First-principles data

Crystal & Space group & Functional & Remark & Result \\
\hline
ordered BeSe0.75S0.25 & P-43m, cubic & HSE06 & - & net moment 0.00 μB/atom \\
Dy2Ir3Al & R-3m & r2SCAN & 4f levels left out & calculated band gap 0.00 eV \\
rock-salt indium(II) telluride (210) surface & - & r2SCAN & perhaps lowered by a distortion & surface energy 0.29 J/m2 \\
CsKHfO3 & Pnma & r2SCAN & - & energy of formation -2.71 eV/atom \\